tetragonal intermetallic ScFe3Rh4 (#123) was studied in r²SCAN (remark: metallic, and in good metals electrons carry most of the heat), where its K/μ equals 2.47, its longitudinal sound velocity equals 5.67 km/s, its shear wave velocity equals 2.91 km/s, its mean sound speed equals 3.26 km/s, its Debye temperature θD equals 401 K and its κph,min equals 1.1 W/m-K.
Within r²SCAN, tetragonal scandium ruthenium rhodium silicide (ScRuRhSi2) (#119) is found to have a shear modulus of elasticity of 87.0 GPa, a Young's modulus of 224 GPa, a Poisson's ratio σ of 0.29, a mass per unit volume of 6.53 g/cc, a bulk modulus of elasticity of 177 GPa and an AU of 0.32.
K2Cu2MnCl6 (C2/m) was studied in r2SCAN+U+rVV10, where its mean local plus induced spin moment per Mn atom equals 5 μB.
cubic intermetallic MgNi2Ga (#225) was studied in r²SCAN, where its compression modulus equals 138 GPa.
Within r²SCAN, tetragonal palladium indium silicide (Pd7InSi2) (#139) is found to have a DOS(EF) of 0.29 per eV per atom.
Within r2SCAN+U shifted to the HSE06 gap, triclinic MgMn4Si8O22 (#1) is found to have a refractive index in the long-wavelength limit of 1.72, a high-frequency dielectric constant ε∞ of 2.96, a refractive index at 589 nm of 1.96, an optical birefringence (λ → ∞) of 0.180, a birefringence Δn at 589 nm of 0.691 and an E_onset (direct absorption, α = 1/μm) of 2.17 eV.
orthorhombic calcium vanadium oxide (Ca2VO4) (#55) was studied in r2SCAN+U, where its electron density-of-states effective mass equals 9.7 m0, its effective DOS Nc (T = 300 K) equals 7.6e+20 cm⁻³, its CB1–CB2 separation within the CBM spin channel equals 0.00 eV, its opposite-spin CB edge relative to the overall CB minimum equals 0.67 eV, its hole effective mass mp* equals 2.7 m0 and its mdh* equals 6.9 m0.
monoclinic strontium lanthanum rhodium oxide (SrLa2RhO6) (#14) was studied in r²SCAN, where its net magnetization equals 0.080 T.
Within r2SCAN+U, K3Fe5F15 (Pbam) is found to have a Bader partial charge averaged over K sites of 0.91 e, a Bader partial charge averaged over Fe sites of 1.83 e and a Bader partial charge averaged over F sites of -0.79 e.
Within r²SCAN, rhombohedral TlZn4Sb3O12 (#146) is found to have an electron band mass of 0.78 m0.
Within r²SCAN, MgAuZn4 (F-43m) is found to have a number of electrons in occupied 5d states per Au atom of 9.8, a centroid of the occupied Au 5d PDOS (EF = 0) of -5.39 eV, a number of electrons in occupied 3d states per Zn atom of 10 and a centroid of the occupied Zn 3d PDOS (EF = 0) of -8.48 eV.
tetragonal intermetallic LaCu2 (#141) was studied in r²SCAN, where its magnitude of the Cu quadrupole coupling constant equals 28.5 MHz and its highest Cu NQR frequency equals 15.8 MHz.